At the r2SCAN level, Ti2SbP (space group P63/mmc) shows a V/N of 18.0 Å^3/atom.
According to r2SCAN+rVV10, CoGa(110) [Pm-3m] on a Nb3S4(10-10) [P6_3/m] substrate has an interface separation energy of 1.58 J/m², a shortest distance across the interface of 2.34 Å and a work function difference (CoGa minus Nb3S4) of 1.34 eV.
According to r2SCAN, the InAs(100)/VSi2 interface has an interfacial energy γ of 1.58 J/m².
According to r2SCAN+rVV10, Pt2B(0001) [P6_3/mmc] on a VRh3(110) [Pm-3m] substrate has an interface separation energy of 3.72 J/m², a shortest distance across the interface of 2.48 Å and a work function difference (Pt2B minus VRh3) of 1.08 eV.
According to r2SCAN+rVV10 with HSE06 band edges, InGaP2(100) [P-4m2] [zincblende (110)] on top of Ga2AsP(100) [P-4m2] [zincblende (110)] has a VBO (InGaP2 − Ga2AsP) of -0.179 eV and a CBO (InGaP2 − Ga2AsP) of -0.158 eV.
According to r2SCAN+rVV10 with HSE06 band edges, a TaN(10-11) [P-6m2] contact to As2Te3(100) [C2/m], coincidence cell 2 (remark: this method failed a lab check: a barrier's change between two metals on one substrate) has a barrier height ΦBn of 0.546 eV and a barrier height ΦBp of 0.119 eV.
According to r2SCAN with HSE06 band edges, the a-SiO2–Ru3Zr interface (remark: a learned potential made the glass; doubtful) has a barrier height ΦBp of 5.13 eV.
At the r2SCAN+rVV10 with HSE06 band edges level, Zn(0001) on top of SrF2(111) (fluorite type) shows a barrier height ΦBn of 3.43 eV.
According to r2SCAN+rVV10, P63/mmc RhTe(10-10) on P4/mmm MnPt(110) has an interface separation energy of 2.08 J/m², a shortest distance across the interface of 2.64 Å and a work function difference (RhTe minus MnPt) of 0.202 eV.
According to r2SCAN+rVV10 with HSE06 band edges, a Sn(101) [I4_1/amd] contact to B6O(10-11) [R-3m] (remark: this method failed a lab check: a barrier's change between two metals on one substrate) has a barrier height ΦBn of 1.86 eV and a barrier height ΦBp of 0.948 eV.
At the r2SCAN+rVV10 level, MoP(0001) [P-6m2] on an InPO4(112) [Cmcm] substrate, coincidence cell 2 (remark: this method failed a lab check: work of separation) shows an interface separation energy of 2.26 J/m².
According to r2SCAN+rVV10, Pm-3m ZrIr3(110) on P21/c Ba3As14(010) (remark: this method failed a lab check: work of separation) has an interface separation energy of 3.29 J/m².